When [VOF2(OH)2]²⁻(aq) (distorted trigonal bipyramidal, doublet) is calculated with ωB97M-V/SMD//B3LYP-D4 with no outer waters, the E(HOMO) is -8.478 eV, the LUMO energy (may be a diffuse state) is 0.969 eV, the continuum solvation free energy ΔG_solv is -917.6 kJ/mol and the μ (center-of-mass origin) is 3.86 D.